DFT results

Within r2SCAN meta-GGA, Ag2CdSiS4 in #121 is found to have a total magnetic moment per atom of 0.00 μB/atom.
Within r2SCAN meta-GGA, NaInSn2 in #19 is found to have a max. principal κL (300 K, BTE, r2SCAN) of 1.05 W m-1 K-1.
Th2Co6B in #225 was studied in r2SCAN meta-GGA, where its maximum local magnetic moment equals 0.64 μB, its μ0M equals 0.24 T, its absolute spin polarisation at the Fermi level equals 69 % and its lowest energy among non-FM spin configurations, referenced to FM equals 47 meV per magnetic atom.
Within r2SCAN+rVV10, Pb3As2 in #166 is found to have a shear modulus G of 23 GPa and a Young's modulus of elasticity of 58 GPa.
ZrVO4 in #13 was studied in r2SCAN meta-GGA (remark: without scattering by spins), where its aa component of the lattice thermal conductivity tensor at room temperature (BTE with r2SCAN force constants) equals 9.55 W m-1 K-1, its lattice contribution to the thermal conductivity along b at room temperature (Boltzmann transport, r2SCAN meta-GGA) equals 6.31 W m-1 K-1, its lattice thermal conductivity κL in the c direction at room temperature from the phonon BTE with the r2SCAN functional equals 10.27 W m-1 K-1, its average LTC at room temperature excluding isotope scattering, from r2SCAN Boltzmann transport calculations equals 8.84 W m-1 K-1 and its max. principal κL (300 K, BTE, r2SCAN) equals 10.79 W m-1 K-1.
Within Boltzmann equation in the hybrid HSE06, AgCuGa2Te2S2 in #5 (temperature: 300) is found to have an average lattice thermal conductivity at room temperature from the Boltzmann transport equation (HSE06) of 1.31 W m-1 K-1, a smallest principal value of the HSE06 BTE lattice thermal conductivity tensor at room temperature of 1.17 W m-1 K-1, a ratio of maximum to minimum directional lattice thermal conductivity at room temperature from the Boltzmann transport equation with HSE06 of 1.28, a HSE06 mean relative line width of the phonon modes at room temperature from the Peierls-Boltzmann equation of 5.36 % and a relative coherence contribution to the lattice thermal conductivity at room temperature (BTE, HSE06) of 9.62 %.
Within HSE06 hybrid DFT, CuC2N3 in Cmcm is found to have a calculated smallest direct gap of 3.79 eV.
Ca2BiF in #63 was studied in HSE06 hybrid DFT, where its calculated smallest direct gap equals 1.01 eV and its calculated SOC-corrected band gap equals 0.72 eV.
Within r2SCAN+rVV10, Mg2HgCdSe4 in #121 is found to have a ΔHf of -0.96 eV atom⁻¹.
Within G0W0 from r2SCAN, Nb2AuAl3 in #194 is found to have a hot-electron lifetime at 2 eV (G0W0) of 7.9 fs, a G0W0 electron inelastic scattering length at 2 eV of 2.5 nm, a G0W0 electron inelastic scattering length at 5 eV of 1.0 nm, an inelastic lifetime τ of 2 eV holes in the G0W0 approximation of 6.6 fs and a hole IMFP at 2 eV (G0W0) of 2.09 nm.
Within derived from AMSET without the carriers' screening of phonons (r2SCAN's bands fitted to HSE06's, with spin-orbit coupling), and from the phonons' Boltzmann equation (r2SCAN+rVV10), MgHgTe2 in #160 is found to have a dimensionless figure of merit at 600 K, optimized over hole concentration, with the phonon thermal conductivity scaled from 300 K of 0.463.
Sc4Sb3Te in #221 was studied in r2SCAN+rVV10, where its shear modulus G equals 45 GPa and its Young's modulus of elasticity equals 111 GPa.
Within Meep, on r2SCAN with the gap of HSE06, Na2MgSiO4 in Pc is found to have a wire grid polarizer contrast ratio at 193 nm of 0.4 dB and a wire-grid polarizer transmittance at 193 nm of 94 %.
Cs2Pd3Se4 in #69 was studied in r2SCAN meta-GGA, where its aa component of the lattice thermal conductivity tensor at room temperature (BTE with r2SCAN force constants) equals 2.25 W m-1 K-1, its lattice contribution to the thermal conductivity along b at room temperature (Boltzmann transport, r2SCAN meta-GGA) equals 2.05 W m-1 K-1, its lattice thermal conductivity κL in the c direction at room temperature from the phonon BTE with the r2SCAN functional equals 0.31 W m-1 K-1, its Λ50 at room temperature (phonon BTE, r2SCAN) equals 11.6 nm, its average LTC at room temperature excluding isotope scattering, from r2SCAN Boltzmann transport calculations equals 1.58 W m-1 K-1 and its relative weight of four-phonon processes in the scattering of heat-conducting phonons at room temperature (r2SCAN Boltzmann transport) equals 16.2 %.
HfGeSe in #129 was studied in the Boltzmann equation for a metal (on r2SCAN's electron-phonon coupling, with PBEsol's spin-orbit correction), where its electron mean free path λ at room temperature (r2SCAN, with any SOC correction) equals 23.5 nm, its phonon-limited electrical resistivity at room temperature equals 26.73 uOhm cm, its line resistivity at 8 nm linewidth and 300 K (square cross-section, r2SCAN with any spin-orbit coupling correction) equals 83.6 uOhm cm, its Drude relaxation time at room temperature (r2SCAN, with any spin-orbit correction) equals 37.0 fs, its maximum-to-minimum directional resistivity ratio from r2SCAN with any spin-orbit coupling correction equals 5.67 and its minimum over directions of the phonon-limited resistivity ρ at room temperature (r2SCAN, with SOC correction if any) equals 19.39 uOhm cm.
lead tetraborate (PbB4O7) in #31 was studied in HSE06, with r2SCAN's spin-orbit correction, where its calculated band gap energy Eg of the photodiode material equals 5.04 eV.